compound	symmetry	system	method	remark	result
gaseous FeCp(SiH3)(CO)	-	name: carbonyl(cyclopentadienyl)(silyl)iron	B2GP-PLYP-D3(BJ)//ωB97X-D3(BJ)	not checked against measurements; spin-contaminated; a ground state's spin is unsure	adiabatic ionization energy (rearranged cation) 6.89 eV
GaF₃(011̄2) + 1 GaF₃ unit	-	reaction Ga* + F* + HCl(g) → GaCl* + HF(g) at the added Ga atom (originally bonded to 6 F), 2.01 nm² surface cell	HSE06-D3(BJ)//r2SCAN+rVV10	not checked against measurements	reaction energy of the ligand's uptake -0.41 eV
clean (100) surface of germanium with p(2×2) ordering of buckled dimers	-	N atom (in C6H18HfN3; bonded to 2 C and Hf, and to Ge of the surface) of the adsorbed product of the step Hf(NMe2)4 → Hf(NMe2)3* + NMe2*, θ = 0.78 nm⁻²	PBEsol ΔSCF on r2SCAN+rVV10 geometries	its lab check passed, but had no case like this; the product may have lower forms	N 1s binding energy (referenced to the vacuum level of the adsorbate-free surface, calibrated to one measured line) 403.97 eV
gaseous SiH2(NHMe2)	-	name: (dimethylamine)dihydridosilicon	binary-encounter-Bethe (BEB) theory on Hartree-Fock orbitals with an ωB97M-V threshold	not checked against measurements	electron-impact TICS at 50 eV 12.4 Å²; electron-impact TICS at 70 eV 12.7 Å²; electron-impact TICS at 100 eV 12.0 Å²; electron-impact TICS at 200 eV 9.16 Å²; electron-impact TICS at 500 eV 5.23 Å²; electron-impact TICS at 1000 eV 3.14 Å²
amorphous mixed oxide of indium, gallium and zinc in the atomic proportions 2:2:1	-	O atom (bonded to 2 In and 1 Ga; 2.67 Å from the defect) at interstitial H (charge -1; as H on metal; nearest metals Ga at 1.5 Å, Ga at 2.5 Å, In at 2.6 Å, In at 3.0 Å and In at 3.1 Å)	HSE06 on r2SCAN geometries	such values missed their lab check; a learned potential made the glass; usually not the lowest form at this charge; includes a lasting rearrangement of the glass	¹⁷O C_Q 5.04 MHz
a-HfO₂ (6.7 OH/nm²)	-	reaction CH3S* + H* → MeSH at a full inhibitor layer of methanethiol (bound by MeSH + OH* → CH3S* + H2O; 3.3 per nm²), 1.19 nm² supercell	r2SCAN+rVV10	an unconfirmed saddle; one patch of a glass that a learned potential made	H–S separation at the saddle point for the bond that forms 1.43 Å; O–H separation at the saddle point for the bond that breaks 1.67 Å; shorter of the two scissile sulfur–hafnium bond distances at the transition state 2.77 Å; sulfur–hafnium distance in the transition state for the longer of the two such bonds broken in the reaction 3.13 Å; lower bound on the imaginary frequency of the transition state 52 cm⁻¹
the gas-phase dissociative ionization e⁻ + Si(allyl)Cl3 → SiCl3⁺ + allyl + 2 e⁻	-	-	PBE0-D3(BJ)//ωB97X-D3(BJ)	not checked against measurements	thermochemical threshold at 0 K 11.07 eV
oxygen vacancy (V_O) close to the interface between amorphous HfO₂ and amorphous In₂O₃	-	5.4 Å into the amorphous HfO2 from interface 1, total charge +2, reaction: H in the O vacancy + H on a nearby anion → the vacancy + H2	HSE06 + transition-state theory with a kT/h prefactor	one path at one site in one model; an end point may not be fully relaxed; may include a change elsewhere in the stack; more than one step, with one saddle converged; not checked against measurements	log₁₀ of the forward reaction rate (s⁻¹) including zero-point energy at 125 °C -0.5; log₁₀ of the forward reaction rate (s⁻¹) including zero-point energy at 400 °C 5.2; log10(k_rev/s⁻¹) with zero-point energy correction at 125 °C 8.0; log10(k_rev/s⁻¹) with zero-point energy correction at 400 °C 10.2
O vacancy near the Al₂O₃/cation-terminated In₀.₅Ga₀.₅As(001) interface	-	0.1 Å into the In0.5Ga0.5As from interface 1, the upper cation-terminated (001) face of In0.5Ga0.5As against Al2O3, total charge +1, reaction: H in the O vacancy → the vacancy + H on a nearby anion	r2SCAN + harmonic transition-state theory	one path at one site in one model; only H's modes are counted; no tunnelling; not checked against measurements	KIE (kH/kD) of the forward reaction at 125 °C 2.0; KIE (kH/kD) of the forward reaction at 400 °C 1.6; reverse-rate isotope ratio, H over D, at T = 125 °C 5.7; reverse-rate isotope ratio, H over D, at T = 400 °C 2.9
Be1 Si1 Zr1	P6₃/mmc	at the r2SCAN equilibrium geometry	LAK + Boltzmann transport with a constant mean free path	the same calculation in r2SCAN missed its lab check	nH(295 K) from the magnitude of the mean Hall coefficient 0.707 ×10²² cm⁻³; Hall mobility μH at 295 K per nanometer of mean free path 2.05 cm² V⁻¹ s⁻¹
SiH₃SiHSiH₃ surface species on an MoSi₂(112) slab (tetragonal, Si-terminated)	-	-	rev-vdW-DF2	this method missed its lab check	E_f (vs. SiH₄(g), H₂(g)) -1.08 eV
Ti–Xe pair (neutral atoms, isolated)	-	different orbitals for different spins, lowest state found	scalar-relativistic CCSD(T)	unlike r2SCAN's	net number of unpaired spins at a separation of 1.5 Å 2; net number of unpaired spins at a separation of 1.8 Å 2; net number of unpaired spins at a separation of 2.2 Å 2; net number of unpaired spins at a separation of 2.4 Å 2; net number of unpaired spins at a separation of 2.6 Å 2; net number of unpaired spins at a separation of 2.8 Å 2
CF₂(ads) → CF(ads) + F(ads) on the Rh(111) surface	-	-	RPBE//rev-vdW-DF2	-	reaction barrier measured from the adsorbed reactant 0.43 eV
polar orthorhombic (Pca21) ZrO₂	-	film orientation (011), biaxial strain +2%, domain state: single, tensor axes: 1 = long axis, 3 = P direction from the fluorite reference	LDA	not checked against measurements	substrate-clamped piezoelectric constant d33,f in the out-of-plane direction -2.95 pm/V
wurtzite AlN	-	Pd substitutional on Al, ground-state configuration in each charge state	HSE06	not checked against measurements	algebraically smallest eigenvalue of Pij, the elastic dipole tensor, in the +1 charge state with EF at the valence-band edge (positive if the crystal expands) 6.7 eV; elastic dipole tensor, middle principal component, q = +1, EF at VBM, positive if the defect expands the lattice 6.9 eV; elastic dipole tensor, max. principal value (q = +1, EF at VBM, > 0 for expansion) 6.9 eV
gaseous SnMe2Br	-	name: bromodimethyltin	binary-encounter-Bethe (BEB) theory on Hartree-Fock orbitals with an ωB97M-V threshold	not checked against measurements	electron-impact ionization rate constant (Maxwellian EEDF, Te = 2 eV) 6.6e-16 m³/s; electron-impact ionization rate constant (Maxwellian EEDF, Te = 3 eV) 4.4e-15 m³/s; electron-impact ionization rate constant (Maxwellian EEDF, Te = 5 eV) 2.5e-14 m³/s; electron-impact ionization rate constant (Maxwellian EEDF, Te = 10 eV) 1.1e-13 m³/s
gaseous RhCp(cod)	-	cod: 1,5-cyclooctadiene	PBE0-D3(BJ)	-	d_min(Rh-C), central atom to ligand 2.097 Å; maximum Rh-C distance between the central atom and its ligands 2.283 Å; partial charge on the central Rh from IAO population analysis 0.72 e; Q_Bader of the central Rh 0.48 e
a-HfO₂/a-InGaZn₄O₇ stack	-	Hf atom (bonded to 6 O at 1.98 to 2.20 Å; 1.7 Å into the amorphous HfO2 from the interface) in a stack	HSE06	one small model of the interface	net charge on Hf from ground-state IAO population analysis 1.54 e
the aqueous reaction H2O2 + Te(GeH3)(GeH2OH) → H2O + Te(GeH3)(OGeH2OH)	-	undissociated molecules at 1 mol/L in pure water, no explicit solvent	LC-ωPBE-D3(BJ)/SMD//B3LYP-D4	checked against only a few measurements	Gibbs free energy of reaction at 25 °C -231.7 kJ/mol
gaseous HfCl4(CO)⁻	-	doublet, anion of: carbonyltetrachlorohafnium	ωB97X-D3(BJ)	-	shortest Hf–Cl bond length (central atom to ligand) 2.401 Å; longest centre–ligand distance r_max(Hf–Cl) 2.426 Å; hafnium–carbon distance 2.195 Å; smallest angle subtended at hafnium by its carbon and chlorine neighbours 80 °; maximum bond angle θ(C-Hf-Cl) 124 °; smallest angle between two Hf–Cl bonds at the same Hf atom 95 °
In₂Se₃ monolayer (α-In₂Se₃ type)	-	at -2% biaxial strain, in a form with sixfold metals and the middle anion moved along a lattice vector, on the polar form's lattice	LDA	not checked against measurements	energy relative to the polar form -70.18 meV per 5-atom cell
free-standing Hf₀.₅Zr₀.₅O₂ slab (parent phase: tetragonal P42/nmc, orientation: (110), cation layers: 2)	-	indexed on a 3.6 × 3.6 × 5.2 Å cell, Hf and Zr in alternate planes, in-plane lattice relaxed, with areas as cut, bare, held to its symmetry	r2SCAN+rVV10	not checked against measurements; the film left that phase as it relaxed, and what it became depends on the search	surface excess energy per unit area relative to the parent crystal, averaged over both sides 3.007 J/m^2; energy with respect to the bulk monoclinic (P21/c) phase 2556.3 meV per cation; magnitude of the vacuum-level offset between the two faces 0.00 eV
S–Te pair (neutral atoms, isolated)	-	lowest-energy electronic solution found, classical scattering integral over the repulsive part of the pair potential, energy as ECM	scalar-relativistic MP2	not checked against measurements	transport cross-section σtr at E = 100 eV 4.45 Å²; transport cross-section σtr at E = 300 eV 2.63 Å²; transport cross-section σtr at E = 1000 eV 1.35 Å²
amorphous InGaZnO4 (cooled at 3 K/ps)	-	O atom (bonded to 3 Ga and 1 Zn; to 3 Ga without the defect; 3.98 Å from the defect) at interstitial H (charge -1; as a hydroxyl; nearest metals Ga at 2.4 Å, In at 2.5 Å, Zn at 2.6 Å, In at 2.6 Å and Ga at 3.5 Å)	r2SCAN	not checked against measurements; a learned potential made the glass; metals trap two of the electrons, and in HSE06 such forms are almost never as stable as charge +1; includes a lasting rearrangement of the glass; without the cell's charged background, about 0.2 eV higher per unit of positive charge; with the core hole its sign may differ	O 1s binding energy shift without final-state effects, relative to the O average in the defect-free film 0.98 eV; initial-state contribution to the O 1s binding energy shift, referenced to the same atom with no defect present -0.01 eV
β-Ga₂O₃	-	Tc substitutional on Ga, ground-state configuration in each charge state	HSE06	the supercell may bias an open shell's anisotropy; not checked against measurements	CTL (+1/0) referenced to the valence band edge, cell volume changed hydrostatically by -1.5% 3.560 eV; CTL (+1/0) referenced to the valence band edge, cell volume changed hydrostatically by +1.5% 3.525 eV; CTL (+1/0) referenced to the valence band edge, -2% in-plane biaxial strain on (001) 3.610 eV; CTL (+1/0) referenced to the valence band edge, +2% in-plane biaxial strain on (001) 3.369 eV; thermodynamic transition level ε(+1/0) relative to the valence band maximum, uniaxial stress along [100] giving -1% strain 3.547 eV; thermodynamic transition level ε(+1/0) relative to the valence band maximum, uniaxial stress along [100] giving +1% strain 3.536 eV
the gas-phase dissociation CH2=C=O → CHCO + H	-	parent molecule: ketene	CCSD(T)//ωB97X-D3(BJ)	not checked against measurements	BDE at 0 K 4.51 eV
TiI₄* dissociation to TiI₃* + I* over Cl-precovered (10.3 nm⁻²), Si-terminated C54-TiSi₂(111)	-	surface cell area 1.36 nm²	RPBE//rev-vdW-DF2	the surface itself rearranges; the layer rearranges into a lower form than its reference; it may split as it lands; the layer has a lower arrangement that the search missed; counts from the reactant's rearranged layer; the top may be too high, as its layer is in a higher form than the reactant's; may include a further rebuilding of the surface; the reactant is unbound in this method, so this means little	reaction barrier measured from the adsorbed reactant 1.81 eV
reaction Mo(N(CH3)2)4* → Mo(N(CH3)2)3* + N(CH3)2* on Mo(110) precovered with 3.4 C2H5 per nm²	-	surface cell area 1.75 nm²	r2SCAN+rVV10//rev-vdW-DF2	the same calculation in rev-vdW-DF2 missed its lab check on clean surfaces' barriers	reaction barrier measured from the adsorbed reactant 0.49 eV; energy of the activated complex relative to the reactant in the gas phase -2.18 eV; TS energy shift, covered minus clean surface, gas-referenced 2.17 eV
MoNCl₄* dissociation to MoNCl₃* and Cl* on the Mo/N termination of β-Mo₂N(001)	-	-	optB88-vdW//rev-vdW-DF2	this method puts whole depositions too far uphill	reaction energy relative to isolated adsorbed species, without coadsorbate interactions -1.09 eV
N diffusion away from the bulk at the Si-terminated TaSi₂(101̄2) surface	-	initial state: most stable subsurface site down to 2.15 Å, final state: most stable surface site, 1.0 N atoms nm⁻²	rev-vdW-DF2	not checked against measurements	effective barrier for the overall process, ZPE not included 0.52 eV; zero-point vibrational energy (ZPVE) correction to the barrier height -0.03 eV; preexponential factor A at 300 °C 8.5e+12 s⁻¹
otherwise H-covered Si(001)-2×1, strained by −3.0% in its plane	-	reaction Cl* + H* → HCl(g) (recombinative desorption) with one atom from each of two neighbouring top atoms that aren't dimerised (SiH-Cl and SiH-H), 2.22 nm² cell	r2SCAN+rVV10	-	R(Cl-H) in the transition-state geometry, new bond 1.96 Å; transition-state interatomic distance of the Si–H bond broken in the reaction 1.70 Å; transition-state interatomic distance of the Si–Cl bond broken in the reaction 3.17 Å; lower bound on the imaginary frequency of the transition state 552 cm⁻¹
tetragonal PbTiO3	P4mm	Ni on Pb's site	HSE06	this method missed its lab check on levels	300 K emission peak width (FWHM) for capture of a VBM hole by the -1 charge state 0.74 eV